DFT (r2SCAN) predicts that LaYIrO5 [P4/m, tetragonal] has a max. atomic moment of 0.97 Bohr magnetons, a μ_0M_s of 0.00 T, a spin polarization ratio at the Fermi energy (absolute value) of 0.00 % and a lowest energy among non-FM spin configurations, referenced to FM of -65 meV per magnetic atom.
r2SCAN+rVV10 predicts that Zn3SnO5 [Pbcm, orthorhombic] has a ρ_calc of 6.12 g/cm3, a decomposition energy ΔEd (compound minus competing phases) of 144 meV per atom and a cohesive energy of the solid of 4.15 eV/atom.
DFT (r2SCAN) predicts that CaVO2 [R-3m, rhombohedral] has a shear modulus G of 97 GPa and an E-modulus of 241 GPa.
hybrid DFT (HSE06) predicts that Ag2TaSbO6 [Imma, orthorhombic] has a calculated bandgap of 2.71 eV.
r2SCAN+rVV10 predicts that TiCu4As2P2 [R-3m, rhombohedral] has a ΔHf of -0.30 eV/atom.
r2SCAN+rVV10 predicts that Ba3Zn2O5 [P21/c] has a net magnetization of 0.00 Bohr magnetons per atom.
DFT (r2SCAN) gives W5Si2 [Cmmm, orthorhombic] a mean atomic volume of 14.8 A^3/atom.
In experiments on Co3Si (phase not stated), the band gap is 0 eV (metallic, no gap). PBEsol+DMFT at 600 K with J = 0.2 eV and a fixed double counting, paramagnetic gives Co3Si [Fm-3m, cubic] (j: 0.2, double counting: fixed, bands: pbesol, kelvin: 600) a PM-state E_gap (DMFT) of 0.0 eV, a DMFT mass renormalization of 1.85, a γ per formula unit (DMFT) of 77.7 mJ/(mol K²), a maximum single-axis long-lived local moment of the paramagnetic phase from DMFT of 0.64 Bohr magnetons and a largest single-axis instantaneous local moment from dynamical mean-field theory of 1.38 Bohr magnetons.
r2SCAN+rVV10 gives MgMo2Se7 [P21/c, monoclinic] a ρ_calc of 5.60 g/cm3, a decomposition energy ΔEd (compound minus competing phases) of 60 meV per atom and a cohesive energy of the solid of 3.97 eV/atom.
hybrid DFT (HSE06) gives Ni2SnO4 [Cmmm] an average altermagnetic spin splitting (HSE06) of 0.070 eV.
r2SCAN+U predicts that Li6Mn2O5F3 [C2/m] has an energy of the lowest non-altermagnetic order relative to the lowest altermagnetic order of -11.3 meV per magnetic atom.
DFT (r2SCAN) predicts that the (105) face of YThCrCoSi4 [Pmmn, orthorhombic] has an electron work function of 3.92 eV.